{"compound": "W4Mo2O15F3", "space_group": "P-3m1", "method": "PBEsol", "enthalpy of formation [eV atom⁻¹]": -2.26}
{"compound": "α-PbO", "experimental value": "formation enthalpy = -217.3 kJ/mol (litharge, 298 K)", "method": "optB86b-vdW", "enthalpy of formation [eV atom⁻¹]": -1.19}
{"compound": "NiLiAsO₄", "space_group": "Imma", "method": "r2SCAN+U", "enthalpy of formation [eV atom⁻¹]": -1.70}
{"compound": "MoNb₂TiB₄C₂", "space_group": "R3m", "method": "PBEsol", "enthalpy of formation [eV atom⁻¹]": -0.67}